Computed values

When Sn on Ga's site in free-standing monolayer GaTe is calculated with r2SCAN+rVV10, the most stable charge with Fermi level in mid gap is 1 e.
When intralayer Se interstitial in free-standing monolayer 2H-WSe2 is calculated with HSE06, the most stable charge with Fermi level in mid gap is 0.00 e, the highest stable charge is 1 e and the lowest stable charge is -1 e.
We ran rev-vdW-DF2 on interstitial Mo inside the layer in free-standing monolayer MoS2 (2H) under 2% biaxial compression and found that its most stable charge with Fermi level in mid gap is 0.00 e.
When an adatom of Pt on free-standing monolayer InSe is calculated with rev-vdW-DF2, the most stable charge with Fermi level in mid gap is 0.00 e.
When Ge atom occupying the B lattice site of a freestanding h-BN single layer is calculated with dielectric-dependent range-separated hybrid r2SCAN, the most stable charge with Fermi level in mid gap is 0.00 e, the highest stable charge is 1 e and the lowest stable charge is -1 e.
We ran r2SCAN+rVV10 on S_Se point defect in 1L Janus MoSSe (2H), free-standing and found that its most stable charge with Fermi level in mid gap is 0.00 e.
We ran HSE06 on an adatom of W on free-standing monolayer WS2 (2H) under 2% biaxial tension (remark: a charge is only barely stable) and found that its most stable charge with Fermi level in mid gap is 0.00 e, its highest stable charge is 1 e and its lowest stable charge is -1 e.
When F atom adsorbed on the surface of a freestanding 1T-HfS2 monolayer is calculated with HSE06, the most stable charge with Fermi level in mid gap is -1 e, the highest stable charge is 1 e and the lowest stable charge is -1 e.
When an adatom of S on the Se face of free-standing Janus 2H-WSSe monolayer is calculated with dielectric-dependent range-separated hybrid r2SCAN, the most stable charge with Fermi level in mid gap is 0.00 e, the highest stable charge is 0.00 e and the lowest stable charge is -1 e.
We ran dielectric-dependent range-separated hybrid r2SCAN on Ti_Mo–H_ad defect pair in a free-standing trigonal-prismatic (2H) MoSe2 monolayer and found that its most stable charge with Fermi level in mid gap is -1 e, its highest stable charge is 1 e and its lowest stable charge is -1 e.
When Ni_Te point defect in suspended monolayer 2H-MoTe2 is calculated with dielectric-dependent range-separated hybrid r2SCAN (remark: a charge is only barely stable), the most stable charge with Fermi level in mid gap is 0.00 e, the highest stable charge is 1 e and the lowest stable charge is -2 e.
We ran HSE06 on Cl on Se's site in free-standing monolayer 1T-SnSe2 and found that its most stable charge with Fermi level in mid gap is 1 e, its highest stable charge is 1 e and its lowest stable charge is 0.00 e.
We ran rev-vdW-DF2 on Ti atom adsorbed on the surface of a freestanding 1T-PtSe2 monolayer and found that its most stable charge with Fermi level in mid gap is 0.00 e.
When Bi atom adsorbed on the surface of a freestanding 1T-SnS2 monolayer is calculated with r2SCAN+rVV10 (remark: a further charge may be stable), the most stable charge with Fermi level in mid gap is 1 e.
When Ru-for-Pt substitution in a freestanding 1T-phase PtS2 monolayer is calculated with rev-vdW-DF2, the most stable charge with Fermi level in mid gap is 0.00 e.
We ran dielectric-dependent range-separated hybrid r2SCAN on Hf on Ti's site in free-standing monolayer TiS3 and found that its most stable charge with Fermi level in mid gap is 0.00 e and its only stable charge is 0.00 e.